Computed values

formula, case, functional, remark, quadrupole coupling C_Q of ¹⁷O [MHz], field-gradient asymmetry η
a-InGaZnO4 at a low density of 5.53 g/cm³, "O atom (of a hydroxyl; neighbours Ga at 1.92 Å (which has 4 O), Ga at 1.92 Å (4 O); H at 0.983 Å; 0.98 Å from the defect) at interstitial H (charge -1; as a hydroxyl; nearest metals Ga at 2.3 Å, Ga at 2.4 Å, Ga at 3.0 Å, Ga at 3.0 Å and Ga at 3.1 Å)", LAK on r2SCAN geometries, "such values missed their lab check; a learned potential made the glass; metals trap two of the electrons, and in HSE06 such forms are almost never as stable as charge +1; includes a lasting rearrangement of the glass", 7.06, 0.68